Simulation summary

Compound; Symmetry; Case; Theory; Remark; Average electron effective mass [m_0]
PZT 50/50 (Pb2ZrTiO6); No. 123; -; mBJ; doubtful; 0.96
strontium hafnium zirconium oxide (Sr2HfZrO6); No. 25; at 12 GPa; optB88-vdW; doubtful; 0.48
bismuth(III) sulfide (Bi2S3); -; isolated sheet, -2% biaxial strain in its plane; r2SCAN; -; 0.39
MgH2O2; -; isolated sheet; PBEsol; -; 0.72
VTa3N4O4; No. 8; -; LDA+U; doubtful; 1.39
WMoSeTe2S; P3m1; -; r2SCAN; doubtful; 0.91
sodium lanthanum zirconium oxide (NaLaZr2O6); No. 225; -; TPSS; doubtful; 0.62
Ge5SSeTe3; No. 8; +2% uniaxial strain along [010]; PBE; -; 0.19
Zn4S3Se; No. 156; -; PBE; -; 0.16
AlCsSiO4; No. 1; -; LDA; -; 0.42
Zn5S3SeTe; No. 44; -1.5% biaxial strain in the (001) plane, other dimensions held; WC; -; 0.14
Al3As2Sb; I-4m2; -; LDA; -; 0.11
SnCs2Br4Cl2; No. 139; -; AM05; -; 0.49
yttrium lutetium aluminum nitride (YLu2AlN4); No. 160; -; optB86b-vdW; doubtful: the gap is so narrow that the bands may be inverted; 0.21
TiSiO4; C2/m; -; PBEsol; doubtful; 4.94
CdPbSeTe; Pmm2; on the lattice of CdHgSeTe; PBE; doubtful: the gap is so narrow that the bands may be inverted; 0.26
ScInGa2Se6; R3; -; PBEsol; doubtful; 0.08
yttrium gallium nitride (YGaN2); No. 141; -; PBE; -; 0.43
Al8P7Sb; No. 8; -; PBE; doubtful; 0.34
half-Heusler FeTaSb; No. 216; -; PBEsol; -; 0.33
In3GaS4; -; sheet, -0.5% biaxial strain in its plane; PBE+D3; -; 0.26
AlB5N6; No. 38; -; LDA; -; 0.61
ScInGaN3; Cm; -; PBE; -; 0.20
PTO (PbTiO3); No. 221; on the lattice of PbZrO3; revPBE; doubtful; 0.81
GeSi2O6; No. 5; +2% biaxial strain in the (001) plane; r2SCAN; -; 0.52
CuKH2O2; No. 5; at 2.5 GPa; PBE+D3(BJ); -; 0.81
spinel MgGa2O4; Fd-3m; -2% biaxial strain in the (001) plane; mBJ; -; 0.39
gallium aluminum nitride (GaAlN2); No. 156; -; r2SCAN; -; 0.30
hafnium tungsten oxide (HfWO5); No. 31; -1% uniaxial strain along [001]; r2SCAN; -; 0.81
lead tin titanium oxide (Pb2SnTiO6); No. 160; -; r2SCAN; -; 1.00
layered perovskite Ti3La2Li2O10; -; +1.5% biaxial strain in the (110) plane, other dimensions held; PBEsol; -; 0.59
hafnium zirconium oxide (HfZr3O8); No. 121; -; PBE; -; 0.80